First-principles data

formula, space group, method, mean electron mass [electron masses]
MgZn2O3, Cmc2_1, PBEsol, 0.23